Computed values

- CO-precovered Ru(0001) (5.9 CO per nm²) with adsorbed RuO4, 1.02 nm² surface supercell: rev-vdW-DF2 (remark: this method missed its lab check on clean surfaces; an adsorbed state may be short-lived; it may split as it lands) adsorption energy E_ads (negative = bound) -4.06 eV
- MoO2I2 adsorbed on Mo(321) with an H precoverage of 10.8 nm⁻², 1.11 nm² surface supercell: r2SCAN+rVV10//rev-vdW-DF2 (remark: the same calculation in rev-vdW-DF2 missed its lab check on clean surfaces; the layer rearranges into a higher form than its reference, and a lower one may exist; it may split as it lands) adsorption energy E_ads (negative = bound) -5.85 eV, change in adsorption energy relative to the clean surface (positive = weaker binding) 1.96 eV